Computed values

DFT (PBEsol) gives beta-silicon nitride (uniaxial strain ∥ [1-100]: +1.2%) a theoretical bandgap of 4.06 eV. Measurements on unstrained Si3N4 (amorphous) find a band gap of 5.0 eV (stoichiometric).

PBE+D3 gives silver iodide-IV ((001) biaxial strain, ε = +1.5%) a lowest q = 0 optical phonon frequency ν_opt (minus sign if imaginary) of -27.14 cm^-1.

DFT (PBEsol) predicts that Zn2SSe in P3m1 (+3% biaxial strain in the (0001) plane, other dimensions held) has a nearest-neighbor distance averaged over all atoms of 2.396 Å, a shortest Zn nearest-neighbour distance of 2.345 Å and a d_max from Zn to its first coordination shell of 2.479 Å.

DFT (PBEsol) predicts that antiperovskite ZnCo3C has a magnetic moment of 0.20 μ_B/atom.

revPBE gives cubic GdAg3B in Pm-3m (using the GdRh3B cell parameters) a highest spin magnetic moment among all atomic sites of 7.372 Bohr magnetons.

MACE-MPA-0 (machine-learned potential) predicts that hexagonal Ga2CO in P-6m2 (remark: without LO-TO splitting) has a highest-frequency Γ mode without LO–TO splitting of 473 cm^-1.

rVV10 predicts that SbTe in P-3m1 has a G_VRH of 22.22 GPa, a Hill-averaged Young's modulus of 55.49 GPa, an elastic tensor component C11 of 74.26 GPa, an elastic tensor component C12 of 20.06 GPa, an elastic tensor component C13 of 25.83 GPa and an elastic tensor component C33 of 45.89 GPa.

DFT (PBEsol) gives La3YO6 in Cm (-1% biaxial strain in the (001) plane) a theoretical direct gap Eg,dir of 3.913 eV.